Computed values

When C3Ti2V2 (No. 12) is calculated with r2SCAN meta-GGA, the mean C–neighbor distance (6 nearest neighbors) is 2.091 Å.
When Y6Si2CI6 (C2/m) is calculated with r²SCAN+D3(BJ), the mean C–neighbor distance (6 nearest neighbors) is 2.626 Å and the mean Si–neighbor distance (6 nearest neighbors) is 2.852 Å.